With r2SCAN with a full core hole, we obtain for an O atom (neighbours Ga at 1.88 Å (which has 4 O), Zn at 1.97 Å (4 O), In at 2.06 Å (4 O); 2.78 Å from the defect) at an O vacancy (charge +2; the missing O was bonded to 3 In and 1 Ga; nearest metals Ga at 2.1 Å, In at 2.3 Å, In at 2.4 Å, In at 2.5 Å and Zn at 3.1 Å) in amorphous InGaZnO4 (1 eV broadening, energy scale calibrated to ZnO's measured peak) (remark: such values missed their lab check; a learned potential made the glass; includes a lasting rearrangement of the glass) an O K-edge onset energy (σ = 0.25 Mb) of 531.83 eV, an O K-edge absorption centroid position in the 528–548 eV window of 538.59 eV, a location of the 1st of 2 maxima in the O K-edge absorption cross-section of 535.2 eV and a hν at the 2nd of 2 O K-edge absorption maxima of 537.7 eV.

With r2SCAN with a full core hole, we obtain for an O atom (neighbours Ga at 1.89 Å (which has 4 O), Zn at 2.10 Å (4 O), In at 2.24 Å (6 O), In at 2.27 Å (6 O)) in amorphous indium gallium zinc oxide with an atomic ratio of In:Ga:Zn = 5:1:3 (defect-free, melt-quenched sample 3, broadened by 1 eV, energy scale aligned to the experimental peak of ZnO) (remark: such values missed their lab check; a learned potential made the glass) an O K-edge onset energy (σ = 0.25 Mb) of 532.02 eV, an O K-edge absorption centroid position in the 528–548 eV window of 538.21 eV, a location of the 1st of 2 maxima in the O K-edge absorption cross-section of 534.7 eV and a hν at the 2nd of 2 O K-edge absorption maxima of 538.4 eV.

With r2SCAN with a full core hole, we obtain for the mean spectrum of 8 random O atoms in non-crystalline In₂O₃ (defect-free, melt-quenched sample 2, broadened by 1 eV, energy scale aligned to the experimental peak of ZnO) (remark: such values missed their lab check; a learned potential made the glass) an O K-edge onset energy (σ = 0.25 Mb) of 531.32 eV, an O K-edge absorption centroid position in the 528–548 eV window of 538.26 eV, a location of the 1st of 2 maxima in the O K-edge absorption cross-section of 533.2 eV and a hν at the 2nd of 2 O K-edge absorption maxima of 537.5 eV.

Calculations on an O atom (of a hydroxyl; neighbours Zn at 2.00 Å (which has 4 O), Zn at 2.06 Å (4 O), In at 2.26 Å (5 O); H at 1.000 Å; 1.0 Å from the defect) at interstitial H (charge +1; as a hydroxyl; nearest metals Zn at 2.5 Å, In at 2.5 Å, Ga at 2.5 Å, Zn at 2.6 Å and In at 2.7 Å) in amorphous indium gallium zinc oxide with an atomic ratio of In:Ga:Zn = 1:3:2 (broadening width 1 eV, energies corrected to reproduce the experimental peak in ZnO) with LAK with a full core hole on r2SCAN geometries (remark: such values missed their lab check; a learned potential made the glass) yield an O K-edge onset energy (σ = 0.25 Mb) of 533.17 eV, an O K-edge absorption centroid position in the 528–548 eV window of 539.80 eV, a location of the 1st of 3 maxima in the O K-edge absorption cross-section of 534.2 eV, a hν at the 2nd of 3 O K-edge absorption maxima of 537.0 eV and an oxygen K-edge NEXAFS peak position (3rd peak out of 3) of 540.5 eV.